Calculated properties

| Crystal | Symmetry | Case | Functional | Bulk elastic modulus [GPa] |
|---|---|---|---|---|
| tetragonal In₃P₂As | I4̄m2 | - | DFT-PBEsol | 63 |
| L21 TiCu₂Al | - | at 8 GPa | PET-OMAD-S (machine-learned potential) | 168 |
| orthorhombic YSc₂InN₄ | Cmmm | - | DFT-PBEsol | 191 |
| tetragonal Be₂SeS | P4̄m2 | - | PET-OMAD-S (machine-learned potential) | 84 |
| ilmenite magnesium metastannate | - | - | PET-OMAD-S (machine-learned potential) | 148 |
| tetragonal Li₂CN₂ (lithium cyanamide) | I4/mmm | -3% (001) biaxial strain | DFT-PBEsol | 60 |
| orthorhombic SiGe | Pmma | -0.5% (001) biaxial strain | DFT-PBEsol | 83 |
| trigonal CsAu₃Se₂ | P3̄m1 | - | DFT-PBEsol | 13 |